First-principles data

hydroxylated (-111) surface of monoclinic HfO2 with 2.3 terminal and 2.3 bridging OH groups per nm², surface Hf atom (bonded to 6 O, and to N of the adsorbate; 1.7 Å below the adsorbate-free surface's top heavy atom) beside the adsorbed product of the step O-H* + O-Hf(NEtMe)3* → (O)2Hf(NEtMe)2* + HNEtMe (earlier: Hf(NEtMe)4 binds at O-H and loses NEtMe as HNEtMe), areal coverage of 0.76 per square nanometer by r2SCAN on r2SCAN+rVV10 geometries (remark: the product may have lower forms) → Bader charge of Hf (ground state) 2.64 e, Bader charge of Hf (with the core hole, counting its charge) 2.75 e
a-SiO2 functionalized with OH at 4.1 groups/nm², Hf atom (in C12H33HfN4; bonded to 4 N, and to 2 O of the surface) of reacted Hf(NEtMe)4 (turned into C12H33HfN4 (with H from the slab, on O)), areal coverage of 0.69 per square nanometer by r2SCAN on r2SCAN+rVV10 geometries (remark: one small patch, and a learned potential made the glass; the surface is metastable, as it has a lower form; other products may be lower) → Bader charge of Hf (ground state) 2.42 e, Bader charge of Hf (with the core hole, counting its charge) 2.42 e, adsorbate's gain of Bader electrons with the core hole (which overstates the charge transfer) 0.14